Crystal & Case & Functional & Remark & Bader charge on Ge at the site of attack [e] & Bader charge of the leaving selenium [e] \\
\hline
amorphous-phase GeSe & reaction Ge-Se + H2O → Ge-OH + H-Se of one molecule with one Ge-Se bond, at one 2.43 Å bond picked for a low transition state, with the attacked Ge bonded to 2 Se and 2 Ge, and the leaving Se to 2 Ge at an angle of 94° to the bond, before the molecule comes & r²SCAN+rVV10 & a learned potential made the glass & 0.51 & -0.52 \\